Simulation summary

According to r²SCAN, a neutral Al vacancy defect in HfNiAl in P-62m (under aluminum-rich conditions) (remark: ends as Ni on Al's site beside a vacancy of Ni) has an E_form of 2.32 eV.
According to r²SCAN, a neutral Ti vacancy defect in L21 Fe2TiSn (under titanium-rich conditions) (remark: ends as Fe on Ti's site beside a vacancy of Fe) has an E_form of 1.20 eV.
According to r²SCAN+rVV10, a neutral Se vacancy in Zn4TeSe3 in R3m (site 3a at 0 0 0.06, Se-rich) has an E_form of 3.88 eV.
At the r²SCAN level, a neutral Si vacancy defect in Ca2ZnSi2O7 in P-421m (under silicon-rich conditions) shows an E_form of 11.76 eV.
According to r²SCAN, a neutral Mg vacancy in MgTi3N4 in Cmmm (Mg-rich) has an E_form of 2.31 eV.
At the r²SCAN level, a neutral In vacancy defect in In3S4 in Fd-3m (8a site (0.12, 0.12, 0.12), In-rich conditions) (remark: Another defect let the crystal relax to a form that is 10 meV per atom lower, so the crystal may be unstable, though in a metal so small a gain may come from the sampling of k-points) shows an E_form of -1.08 eV.
According to r²SCAN, a neutral Ti vacancy defect in monoclinic barium orthotitanate (under titanium-rich conditions) has an E_form of 12.58 eV.
At the r²SCAN level, a neutral Be vacancy defect in beryllium diphosphide in P41212 (under beryllium-rich conditions) shows an E_form of 3.73 eV.
According to r²SCAN+rVV10, a neutral Cu vacancy defect in Cu2HgSnTe3S in Cm (under copper-rich conditions) has an E_form of 0.37 eV.
At the r²SCAN level, a neutral Zn vacancy defect in Zn2SnSiP4 in I-4 (2c site (0, 0.5, 0.25), under Zn-rich conditions) shows an E_form of 3.45 eV.
At the r²SCAN+rVV10 level, a neutral Cd vacancy defect in ordered Mg0.25Cd0.75Te in I-42m (Wyckoff 4d, x = 0, y = 0.5, z = 0.25, cadmium-rich growth conditions) shows an E_form of 3.14 eV.
According to r²SCAN, a neutral Y vacancy defect in YBiV2O8 in I-4m2 (under yttrium-rich conditions) has an E_form of 14.97 eV.
According to r²SCAN, a neutral Sb vacancy defect in dicopper antimonide in P4/nmm (under antimony-rich conditions) (remark: ends as Cu on Sb's site beside a vacancy of Cu) has an E_form of 0.80 eV.
According to r²SCAN, a neutral N vacancy defect in Cr3GeN in P-421m (under nitrogen-rich conditions) has an E_form of 2.39 eV.
At the r²SCAN+rVV10 level, a neutral O vacancy defect in anti-K2NiF4-type Ca4Bi2O (under oxygen-rich conditions) shows an E_form of 6.69 eV.
At the r²SCAN level, a neutral O vacancy defect in TiRu7O16 in Immm (4e (0.31, 0, 0), O-rich environment) shows an E_form of 3.55 eV.